Calculated properties

The (010) surface of TiTaMo2 (Imm2) (6.7 Å film) was studied in PET-OMAD-S (machine-learned potential), where its γ_surf equals 2.7 J/m^2. The (110) surface plane of calcium hydride (CaH2) (Fm-3m) (slab thickness = 5.7 Å) was studied in DFT (LDA) (remark: doubtful: it includes the strain energy of another functional's geometry), where its γ_surf equals 0.7 J/m^2. GaInPSb(11-20) (R3m) (slab thickness = 4.2 Å) was studied in PET-OMat-S (machine-learned potential), where its γ_surf equals 0.4 J/m^2. Within SCAN, the (001) surface plane of yttrium niobate (YNbO4) (P2/c) (slab thickness = 5.3 Å) (remark: doubtful: it includes the strain energy of another functional's geometry) is found to have a γ_surf of 1.0 J/m^2.